Computed values

| compound | system | functional | remark | result |
|---|---|---|---|---|
| N2H4 on fluorinated wurtzite ZnO(10-10) with 11.9 F/nm² | molecular adsorption, coverage 0.75 nm⁻² | r2SCAN+rVV10 | the surface is metastable, as it has a lower form; a bond of the surface opens | net Bader charge on the adsorbate 0.25 e; vacuum level shift on adsorption -1.03 eV |
| Co(CO)3(NO)/anatase-TiO2(101), clean surface | molecular adsorption, coverage 0.86 nm⁻² | r2SCAN+rVV10 | - | net Bader charge on the adsorbate 0.00 e; vacuum level shift on adsorption -0.64 eV |
| adsorbed SiOC(CH3)(CHC(CH3)(O)) on Rh(111) | - | rev-vdW-DF2 | - | net Bader charge on the adsorbate 0.42 e; work function change on adsorption (one adsorbate per 1.01 nm²) -0.66 eV; highest harmonic wavenumber of the adsorbate 3056 cm-1 |
| Ta(CH3NCH2) surface species on a TaSi2(10-12) slab with silicon termination | - | rev-vdW-DF2 | - | net Bader charge on the adsorbate 0.08 e; work function change on adsorption (one adsorbate per 1.53 nm²) -0.56 eV; highest harmonic wavenumber of the adsorbate 2990 cm-1 |